With LAK on r²SCAN geometries, we obtain for an O atom (bonded to 1 In, 2 Ga and 1 Zn; 2.84 Å from the defect) at an O vacancy (charge +2; the missing O was bonded to 3 In; nearest metals In at 2.3 Å, In at 2.6 Å, In at 2.7 Å, Ga at 2.8 Å and Ga at 3.1 Å) in a-InGaZnO4 (cooling rate 3 K/ps) (remark: such values missed their lab check; a learned potential made the glass) a quadrupole coupling C_Q of ¹⁷O of -1.50 MHz.

With rev-vdW-DF2, we obtain for BH on Ru(0001) a net Bader charge on the adsorbate of -0.02 e, a work function change on adsorption (one adsorbate per 1.02 nm²) of 0.06 eV and a highest harmonic wavenumber of the adsorbate of 2489 cm-1.

With B2GP-PLYP-D3(BJ)//ωB97X-D3(BJ), we obtain for the splitting of a free CHBr2 molecule into neutral CHBr and Br fragments (remark: not checked against measurements; a ground state's spin is unsure) a bond dissociation energy at 0 K of 3.04 eV.

Calculations on a near-interface Ga dangling bond backed by three N, Si3N4 on the polar faces of Al0.25Ga0.75N (0.6 Å into the Al0.25Ga0.75N from interface 1, the metal face, (0001), of Al0.25Ga0.75N against Si3N4, total charge 0, reaction: Ga• + H2 → Ga-H + H) with HISS (remark: one path at one site in one model; the released atom ends up bonded, not free; an end point may not be fully relaxed; the path dips below its start; not checked against measurements) yield an energy of the initial state relative to the neutral dangling bond alone and H2 in the gas of 0.77 eV.

With DFT (r2SCAN), we obtain for a Zn interstitial in 3C-SiC (F-43m) (most stable configuration on the diffusion path) (remark: not checked against measurements) an isotropic principal value of the elastic dipole (positive if it expands the crystal) (charge +2, Fermi level at the valence band top) of 17.6 eV.

Calculations on the reaction Si(CH3)3(N(C(CH3)(NCH3))(CH3))* → Si(CH3)2(N(C(CH3)(NCH3))(CH3))* + CH3* on Ir(111) with optB88-vdW//rev-vdW-DF2 (remark: the same calculation in rev-vdW-DF2 missed its lab check) yield an activation barrier from the adsorbed reactant of 0.78 eV and an energy of the transition state relative to the gas-phase reactant of -1.17 eV.

With r²SCAN ΔSCF on r²SCAN+rVV10 geometries, we obtain for a surface Ta atom (bonded to 5 C; 0.2 Å below the surface's top heavy atom; one of 13 alike) of pristine TaC(100) (remark: its lab check passed, but had no case like this) a core-level Ta 4f7/2 binding-energy shift (relative to the substrate's own line) of -0.10 eV, an initial-state part of the Ta 4f7/2 shift (relative to the substrate's own line) of -0.08 eV and a final-state (screening) part of the Ta 4f7/2 shift (relative to the substrate's own line) of -0.02 eV.

Calculations on diffusion of interstitial Al in diamond cubic Si (Fd-3m) (path: the lowest for long-range travel, charge +1) with hybrid DFT (HSE06) yield a migration barrier of 1.24 eV.

Calculations on an O atom (of a hydroxyl; neighbours Ga at 1.91 Å (which has 5 O), Zn at 2.02 Å (4 O); H at 0.989 Å; 0.99 Å from the defect) at interstitial H (charge -1; as a hydroxyl; nearest metals Zn at 2.3 Å, Ga at 2.4 Å, Zn at 2.7 Å, In at 2.8 Å and Ga at 2.8 Å) in a-InGaZnO (In:Ga:Zn = 3:1:2) with LAK on r²SCAN geometries (remark: such values missed their lab check; a learned potential made the glass; it may ionize in a larger cell; metals trap two of the electrons, and in HSE06 such forms are almost never as stable as charge +1; includes a lasting rearrangement of the glass) yield a quadrupole coupling C_Q of ¹⁷O of -5.21 MHz and a field-gradient asymmetry η of 0.30.

Calculations on a Ga atom (bonded to 5 O; 3.61 Å from the defect) at an O vacancy (charge 0; the missing O was bonded to 1 In and 3 Ga; nearest metals In at 1.8 Å, Ga at 1.9 Å, Ga at 2.3 Å, Ga at 2.3 Å and Ga at 3.2 Å) in amorphous ternary oxide containing indium and gallium in a mole ratio of 1 to 2 with LAK on r²SCAN geometries (remark: such values missed their lab check; a learned potential made the glass) yield a quadrupole coupling C_Q of ⁷¹Ga of -18.8 MHz.

With B3LYP-D4/C-PCM, we obtain for the aqueous oxidation of the Si-H bond of Si(GeH3)F2-H (a cluster model of SiGe) by peracetic acid (3 further explicit waters, etchant at 1 mol/L, multistep oxidation) (remark: this method missed its lab check) a Gibbs energy rise at 25 °C (between the two points that set ωB97M-V's barrier) of 59.0 kJ/mol.

Calculations on ZrSi2 (Cmcm) (stoichiometric crystal) with RPBE + transition-state theory with r²SCAN vibrations (remark: the same calculation in r2SCAN missed its lab check on diffusion in compounds; a lower path may exist) yield a Arrhenius activation energy at 300 °C of the net-transport (not tracer) diffusivity of Si (along c) of 1.35 eV, a log10 of the net-transport (not tracer) diffusivity of Si in cm²/s at 100 °C (along c) of -20.6, a log10 of the net-transport (not tracer) diffusivity of Si in cm²/s at 300 °C (along c) of -14.2 and a log10 of the net-transport (not tracer) diffusivity of Si in cm²/s at 400 °C (along c) of -12.5.

With DFT-PBEsol, we obtain for GaAs (F-43m) (in shear on (110) along [001], other stresses relaxed) a true shear stress (at 21% shear strain) of 10.4 GPa, a true shear stress (at 24.5% shear strain) of 11.6 GPa, a true shear stress (at 28% shear strain) of 12.4 GPa and a true shear stress (at 29.8% shear strain) of 12.4 GPa.

Calculations on the reaction NH2* + MeSO3H → O3SMe* + NH3 (MeSO3H = methanesulfonic acid) on amorphous Si3N4 surface with 4.3 NH2 nm⁻² and 4.3 NH nm⁻² (A = 1.16 nm², P = 10 Pa) with transition-state theory on HSE06-D3(BJ)//r²SCAN+rVV10 (remark: r2SCAN+rVV10 missed its lab check on sticking probabilities; its edge-sharing tetrahedra may be unusually reactive; one patch of a glass that a learned potential made; the slab has a lower form) yield a log10 of the net rate per site in s⁻¹, ignoring competing reactions (150 °C) of 4.3, a log10 of the net rate per site in s⁻¹, ignoring competing reactions (250 °C) of 3.8, a log10 of the net rate per site in s⁻¹, ignoring competing reactions (350 °C) of 3.2 and a log10 of the net rate per site in s⁻¹, ignoring competing reactions (450 °C) of 2.6.

Calculations on a Ga atom (neighbours O at 1.81, 1.84, 1.87 and 1.88 Å; nearest metal Zn at 2.89 Å; 2.83 Å from the defect) at interstitial H (charge 0; as H on metal; nearest metals Zn at 1.7 Å, Zn at 1.7 Å, Ga at 2.8 Å, Zn at 2.8 Å and Zn at 3.1 Å) in amorphous In-Ga-Zn oxide (In:Ga:Zn = 1:3:6) with LAK on r²SCAN geometries (remark: a learned potential made the glass; the structure isn't a minimum in HSE06; the isotropic part lacks core polarization; this form is never the stable one in HSE06) yield an isotropic ⁶⁹Ga hyperfine coupling of -38.9 MHz, a principal ⁶⁹Ga hyperfine value (smallest in size) of -38.3 MHz, a principal ⁶⁹Ga hyperfine value (middle in size) of -39.0 MHz and a principal ⁶⁹Ga hyperfine value (largest in size) of -39.4 MHz.

Calculations on hexagonal 2H-MoS2 (P63/mmc) with S sites 1% occupied by As (3.7×10²⁰ dopants/cm³) (layered bulk, neutral dopants in a periodic supercell, undoped r2SCAN+rVV10 lattice parameters, without SOC) with TASK on r²SCAN+rVV10 geometries (remark: not checked against measurements) yield a Fermi level below the valence band edge of 0.236 eV and a Fermi level below the conduction band edge of 1.426 eV.